HgMgGeS4(110) surface in I-4, no. 82, against: ZnO
functional: band alignment (HSE06, as a correction to r2SCAN+rVV10)
barrier for electrons from ZnO by HSE06: 0.04 eV
barrier for holes from ZnO by HSE06: 0.08 eV
limiting barrier from ZnO by HSE06: 0.04 eV